CdMgSeTe (I212121) / PET-OMAD-S (machine-learned potential) / bulk modulus 42 GPa
Li4K4Se3S (I4mm) / PBEsol / bulk modulus 27 GPa
SrSiAs2 (I-42d) / PBEsol / bulk modulus 49 GPa
Mo3Mn (Cmmm) / PET-OMat-S (machine-learned potential) / bulk modulus 199 GPa
BiAgLiAsO6 (R3) / SevenNet-0 (machine-learned potential) / bulk modulus 41 GPa
Rh3Ru (Pmmm) / PBEsol / bulk modulus 310 GPa
CaSrSi (F-43m) / PBEsol0 / bulk modulus 36 GPa
Co3Ag2Ir (P2/m) / PBEsol / bulk modulus 188 GPa
LaGd2Pb9 (P-3m1) / SevenNet-l3i5 (machine-learned potential) / bulk modulus 45 GPa
RhTaTi2 (P4/mmm) / PBEsol / bulk modulus 181 GPa
AlVTa2N2 (P4/nmm) / PET-MAD-S 1.6 (machine-learned potential) / bulk modulus 242 GPa
AlSc2N3 (C2/m) / PET-OMAD-S (machine-learned potential) / bulk modulus 211 GPa
Ag2Ni (I4/mmm) / PET-OMat-S (machine-learned potential) / bulk modulus 112 GPa
BiIn4CaSb (Cm) / PET-MAD-S 1.6 (machine-learned potential) (remark: doubtful: it relaxed to a cell whose proportions differ from the given one's by over 8%) / bulk modulus 34 GPa
LiGeP (P3m1) / PBEsol / bulk modulus 42 GPa
La3MgO (Pm-3m) / PET-OMAD-S (machine-learned potential) / bulk modulus 54 GPa
NiIrSi2 (Pmc21) / HSE06 / bulk modulus 210 GPa
Zn4SSeTe2 (I-42m) / revPBE0 / bulk modulus 54 GPa
PtRh2Zn (I4/mmm) / PBEsol / bulk modulus 244 GPa
SrS2O6 (R3) / rVV10 / bulk modulus 10 GPa
SnGeSi2O8 (Immm) / PBEsol / bulk modulus 248 GPa
In2HgCdF10 (P-1) / SevenNet-0 (machine-learned potential) / bulk modulus 25 GPa
Zn2AgHf (Fm-3m) / HSE06 / bulk modulus 106 GPa
Al2NbC2 (R-3m) / PBEsol / bulk modulus 176 GPa